Computed values

| Crystal | Symmetry | System | Method | Remark | Conduction-band effective mass [m_e] | lab value |
|---|---|---|---|---|---|---|
| MgGa2SnO6 | R3, no. 146 | - | r²SCAN | - | 0.27 | - |
| C3H5AuClN | P21/m, no. 11 | - | r2SCAN+D4 | - | 2.42 | - |
| RbK2Cu3P2 | R-3m, no. 166 | - | LDA | - | 0.41 | - |
| La4PtO8 | Cmmm, no. 65 | - | mBJ | doubtful | 1.23 | - |
| Mg4SSe2Te | Pmm2 | at 2 GPa | PBEsol | - | 0.21 | - |
| Cs2KCrBrCl5 | I4mm, no. 107 | - | r²SCAN | - | 1.28 | - |
| wurtzite zinc monoselenide | P63mc, no. 186 | - | GLLB-SC | - | 0.12 | ZnSe (F-43m): electron mass = 0.16 m_e (298 K, density-of-states) |
| Al6Se5S | P3m1, no. 156 | +3% (0001) biaxial strain, out-of-plane dimension fixed | HSE06+D3 | - | 0.49 | - |
| 3R-moly disulfide | - | [1-100]–[0001] shear strain: +4.5% | r2SCAN+rVV10 | doubtful | 0.63 | MoS2 (P63/mmc): electron mass = 0.85 m_e (approximate, electron-doped surface layer, density of order 1e13 cm-2, ARPES) |
| CsPbF3 | R3c | - | LDA | - | 0.94 | - |
| Na2Ga2SeTe3 | Fmm2, no. 42 | (010) plane strained biaxially by +1.2% | PBEsol | - | 0.24 | - |
| MgPtO3 | P6322, no. 182 | - | r2SCAN+D3(BJ) | doubtful | 1.32 | - |
| Pb4GaTaO8 | Cmmm | on the lattice of Ba4GaTaO8 | mBJ | - | 0.44 | - |
| AgTlSiSe4 | I-4, no. 82 | - | PBEsol | - | 0.08 | - |
| dizinc pyrophosphate | P21/c, no. 14 | - | r²SCAN | - | 0.43 | - |
| indium(II) selenide | C2/m, no. 12 | (100) plane strained biaxially by -1% | optPBE-vdW | - | 0.21 | unstrained InSe (phase not stated): electron mass = 0.143 m_e |
| MgO | Pm-3m | - | TPSS | - | 0.27 | - |
| AlBN2 | Pmm2 | at 2 GPa | LDA | doubtful | 0.51 | - |
| SrZrN2 | I-42d | at 1.5 GPa | r2SCAN-L | - | 0.60 | - |
| LiVRhTl | F-43m | on the lattice of LiTaRhTl | LDA | doubtful: the gap is so narrow that the bands may be inverted | 0.58 | - |
| PtC2O4 | P21/c, no. 14 | - | MS-PBEl | doubtful | 1.99 | - |
| YAlGeO5 | Pbam, no. 55 | +4.5% (010) biaxial strain, out-of-plane dimension fixed | r²SCAN | - | 0.42 | - |
| C11H20P2O3 | P1 | - | r2SCAN+D3(BJ) | doubtful: the cell isn't fully relaxed | 5.10 | - |
| Ca2BiInS5 | Cmc21, no. 36 | 2 GPa | r²SCAN | - | 0.31 | - |
| discandium trisulfide | Fddd, no. 70 | +0.8% axial strain in the [001] direction | PBEsol | doubtful | 0.41 | - |
| Sr2HFBr2 | P-4m2, no. 115 | - | r²SCAN | - | 0.49 | - |
| Cs2NpCl6 | Fm-3m | - | r²SCAN | doubtful | 4.07 | - |
| C6H6Ga2F2O4 | P-1, no. 2 | - | r2SCAN+D3(BJ) | - | 1.29 | - |
| C4H4TlI3N2 | P-1 | - | rVV10 | doubtful | 1.47 | - |
| RbCO | I4/mmm, no. 139 | - | LDA | - | 0.60 | - |
| Na4C4P3N | Pmm2 | - | PBEsol | - | 1.03 | - |
| Mg4In2AsPN8 | Pm, no. 6 | - | r²SCAN | - | 0.25 | - |